Crystal, Space group, Case, Theory, Remark, Result
dissociation of adsorbed SiH3Cl into adsorbed SiH2Cl and H on Ni/Si-terminated NiSi(111) with 7.8 preadsorbed Ni atoms per nm², -, in-plane cell area 1.16 nm², harmonic transition-state theory on optB88-vdW//rev-vdW-DF2, the same calculation in rev-vdW-DF2 missed its lab check on clean surfaces' barriers; an adsorbed state may be short-lived; the saddle is mainly another motion than the bond's breaking, "log10 k_b (s⁻¹ per site, unit coverages) at 300 °C 4.6"
cubic yttria, -, "Zr–F complex (ZrY–FO), charge +1, spin 1/2, on the Y site with 6 O at a mean 2.28 Å, about C1 symmetry, nucleus: Y with 6 O at 2.24 to 2.33 Å, 3.62 Å from the atom with the most spin", DD-PBE0 on HSE06 geometries, -, spin density integrated over the atom's Voronoi cell 0.065 electrons
clean Si0.5Ge0.5(100) with the p(2×2) buckled-dimer reconstruction, -, "one impact of a neutral 50 eV Ar atom, incidence angle 75° to the normal, impact parameters 1.37 Å (Ge, 1.4 Å below the top) and 1.78 Å (Si, 0.9 Å below the top), 0 K", r2SCAN molecular dynamics, "one trajectory, not a mean", largest depth attained by Ar along the inward normal from the uppermost host atom (negative above it) 0.25 angstrom; minimum projectile–Ge separation during the impact 1.91 angstrom; minimum projectile–Si separation during the impact 2.55 angstrom; peak recoil kinetic energy of any single Si atom in the slab 0.13 eV; peak recoil kinetic energy of any single Ge atom in the slab 0.98 eV
AlH3(N(CH3)3) adsorbed on Al-terminated RuAl(100) precovered with 1.9 dmbd per nm², -, "1.61 nm² cell, dmbd: 2,3-dimethylbutadiene", RPBE//rev-vdW-DF2, the same calculation in rev-vdW-DF2 missed its lab check on clean surfaces; the clean surface's cell may differ in width, "E_ads − E_ads(clean surface), positive if weaker 0.30 eV"
reaction Ru(acac)2(CO)2* → Ru(CH3C(O)CHC(CH2)O)(acac)(CO)2* + H* on Ru(10-15) precovered with 8.9 H per nm², -, "1.69 nm² cell, acac: acetylacetonate", harmonic transition-state theory on r2SCAN+rVV10//rev-vdW-DF2, "the same calculation in rev-vdW-DF2 missed its lab check on clean surfaces' barriers; may be too fast, as any rise to the separated fragments isn't counted", log10(k_f/s⁻¹) at 200 °C 8.1; log10(k_f/s⁻¹) at 300 °C 8.8; log10(k_f/s⁻¹) at 400 °C 9.2
pristine W(110), -, "B atom (in B2H5; bonded to 3 H and B, and to 3 W of the surface) of the adsorbed product of the step B2H6 → H* + B2H5* (B2H6 dissociates at its B-H bond), θ = 0.88 nm⁻²", PBEsol ΔSCF on r2SCAN+rVV10 geometries, "its lab check passed, but had no case like this; the product may have lower forms", "B 1s BE (vs. E_F, one-point calibration to experiment) 189.91 eV"
BiSbTe3, P2/m, "Ag incorporated on the Sb sublattice (AgSb), ordered alloy", HSE06 + a hydrogenic model with r2SCAN's band mass, "an unsure finite-size correction; spin-orbit coupling matters here, and is left out; less sure for a partly filled d or f shell; this method missed its lab check", E(0/1-) - E_VBM 0.00 eV; E_CBM - E(0/1-) 0.63 eV; E(1-/2-) - E_VBM 0.00 eV; E_CBM - E(1-/2-) 0.63 eV
HCHO* → HCO* + H* step on an Rh(111) slab with 2.5 Me-amd per nm² already adsorbed, -, "1.57 nm² cell, Me-amd: N,N'-dimethylacetamidinate", harmonic transition-state theory on rev-vdW-DF2, this method missed its lab check on clean surfaces' barriers, "log10(k_f/s⁻¹) at 200 °C 13.0; log10(k_f/s⁻¹) at 300 °C 13.1; log10(k_f/s⁻¹) at 400 °C 13.1; log10 k_b (s⁻¹ per site, unit coverages) at 300 °C 6.9"
bilayer PtS2 in antiparallel alignment as it slides from the AbC AcB to the AbC BaC configuration, -, "biaxially strained by +2%, stacking written from the bottom layer up, anion sites capitalized", optB86b-vdW, not checked against measurements; this method probably binds layers somewhat too strongly, binding energy between the layers 23.92 meV/Å²; sliding activation barrier E_a 27.06 meV per unit cell; interlayer slip barrier per unit interface area 2.392 meV/Å²
decomposition of adsorbed HI to H and I adatoms on Si-terminated tetragonal-phase WSi2(112) already carrying 14.5 O adatoms per square nanometer, -, in-plane cell area 1.24 nm², harmonic transition-state theory on rev-vdW-DF2, "this method missed its lab check on clean surfaces' barriers; the surface itself rearranges; the layer has a lower arrangement that the search missed; the barrier may be too high, as the path starts above the reactants' lowest state; the layer rearranges into a higher form than its reference, and a lower one may exist; may include a further rebuilding of the surface", log10(k_f/s⁻¹) at 200 °C -7.6; log10(k_f/s⁻¹) at 300 °C -4.1; log10(k_f/s⁻¹) at 400 °C -1.6
gaseous SnClI2, -, name: chlorodiiodotin, binary-encounter-Bethe (BEB) theory on Hartree-Fock orbitals with an ωB97M-V threshold, this method missed its lab check, maximum total electron-impact ionization cross section 16.9 Å²
MgZnSe2, P-4m2, "Cr incorporated on the Mg sublattice (CrMg), ordered alloy", r2SCAN+rVV10 with HSE06 band edges, this method missed its lab check on levels, zero-phonon energy for electron capture at a centre of charge +1 1.86 eV; Franck–Condon shift for electron capture at charge +1 0.35 eV; average vibrational quantum for electron capture by a centre of charge +1 26 meV; lower limit on the Huang–Rhys factor for electron capture by a center of charge +1 13.6; classical barrier for nonradiative electron capture in the +1 charge state 1.65 eV; full width at half maximum of the emission band at room temperature for electron capture at charge +1 0.33 eV